First-principles data

Compound	Case	Functional	Remark	Result
Ru(0001) surface with a 1/4 ML p(2×2) oxygen adlayer in hcp hollow sites	O atom (bonded to C, and to Ru of the surface; one of 2 alike) of intact adsorbed CoCp(CO)2, coverage 0.99 per nm²	r2SCAN ΔSCF on r2SCAN+rVV10 geometries	its lab check passed, but had no case like this	oxygen 1s electron binding energy below the Fermi level after calibration against a single experimental peak 530.98 eV
clean (111) surface of iridium	O atom (bonded to Ru) of intact adsorbed RuO4, coverage 0.98 per nm²	RPBE ΔSCF on r2SCAN+rVV10 geometries	its lab check passed, but had no case like this; at best metastable, as a reacted form is lower	oxygen 1s electron binding energy below the Fermi level after calibration against a single experimental peak 529.22 eV
a-Al₂O₃ functionalized with OH at 7.2 groups/nm²	surface O atom (bonded to 2 H and Al; donating an H bond to Cl; 0.2 Å below the adsorbate-free surface's top heavy atom) beside reacted SiMe3Cl (split into C3H9Si (on O) and Cl (with no bond to the surface)), coverage 0.90 per nm²	HSE06 ΔSCF on r2SCAN+rVV10 geometries	its lab check passed, but had no case like this; one small patch, and a learned potential made the glass; the surface is metastable, as it has a lower form; other products may be lower	O 1s core ionization energy (relative to the vacuum level of the surface with no adsorbate, calibrated using one experimental peak) 539.39 eV; binding energy offset of the oxygen 1s photoemission peak from the substrate's own peak 3.39 eV
a-InGaZnO₄ functionalized with OH at 6.9 groups/nm²	surface O atom (bonded to H, Zn and Ga; 0.5 Å below the adsorbate-free surface's top heavy atom) beside reacted hexafluoroacetylacetone (enol) (split into C5HF6O2 (on Ga) and H (on O)), coverage 0.86 per nm²	HSE06 ΔSCF on r2SCAN+rVV10 geometries	its lab check passed, but had no case like this; one small patch, and a learned potential made the glass; the surface is metastable, as it has a lower form; other products may be lower	O 1s core ionization energy (relative to the vacuum level of the surface with no adsorbate, calibrated using one experimental peak) 536.86 eV; binding energy offset of the oxygen 1s photoemission peak from the substrate's own peak 2.33 eV
(101)-oriented α-cristobalite SiO₂ with a single-silanol surface concentration of 4.9 × 10¹⁴ cm⁻²	surface O atom (bonded to H and Si, and to Zr of the adsorbate; level with the adsorbate-free surface's top heavy atom) beside reacted Zr(NMe2)4 (turned into C8H26N4Zr (with H2 from the slab, on O)), coverage 0.61 per nm²	HSE06 ΔSCF on r2SCAN+rVV10 geometries	its lab check passed, but had no case like this; other products may be lower	O 1s core ionization energy (relative to the vacuum level of the surface with no adsorbate, calibrated using one experimental peak) 539.28 eV; binding energy offset of the oxygen 1s photoemission peak from the substrate's own peak 1.33 eV
a-HfO₂ functionalized with OH at 6.7 groups/nm²	surface O atom (bonded to 3 Hf; 3.8 Å below the adsorbate-free surface's top heavy atom) beside intact adsorbed MoOCl4, coverage 0.84 per nm²	HSE06 ΔSCF on r2SCAN+rVV10 geometries	its lab check passed, but had no case like this; one small patch, and a learned potential made the glass; at best metastable, as a reacted form is lower; a bond of the surface opens	O 1s core ionization energy (relative to the vacuum level of the surface with no adsorbate, calibrated using one experimental peak) 534.49 eV; binding energy offset of the oxygen 1s photoemission peak from the substrate's own peak 0.14 eV
O(2×1)/Mo(110) with threefold-hollow adsorption at θ_O = 0.5	surface O atom (bonded to 3 Mo, and to Zr of the adsorbate; 0.1 Å above the adsorbate-free surface's top heavy atom; one of 2 alike) beside intact adsorbed ZrCp(NMe2)3, coverage 0.89 per nm²	PBEsol ΔSCF on r2SCAN+rVV10 geometries	its lab check passed, but had no case like this; at best metastable, as a reacted form is lower	oxygen 1s electron binding energy below the Fermi level after calibration against a single experimental peak 530.93 eV
hydroxylated monoclinic ZrO2(-111), with 4.5 bridging OH per nm²	O atom (in C2H3O2; bonded to C, and to Zr of the surface) of reacted acetic acid (split into C2H3O2 (on Zr) and H (on O)), coverage 0.75 per nm²	HSE06 ΔSCF on r2SCAN+rVV10 geometries	its lab check passed, but had no case like this; other products may be lower	O 1s core ionization energy (relative to the vacuum level of the surface with no adsorbate, calibrated using one experimental peak) 536.39 eV; binding energy offset of the oxygen 1s photoemission peak from the substrate's own peak 1.76 eV